Computed values

Formula  Case  Method  Remark  Core-level Cl 2p3/2 binding energy (from the vacuum level of the adsorbate-free surface, calibrated to one measured line) [eV]
(-111)-oriented monoclinic HfO2 after surface hydroxylation (2.3 × 10¹⁴ terminal and 2.3 × 10¹⁴ bridging OH groups/cm²)  Cl atom (bonded to Si) of intact adsorbed SiCl2, surface concentration Γ = 0.76 nm⁻²  r2SCAN ΔSCF on r2SCAN+rVV10 geometries  its lab check passed, but had no case like this; at best metastable, as a reacted form is lower  203.76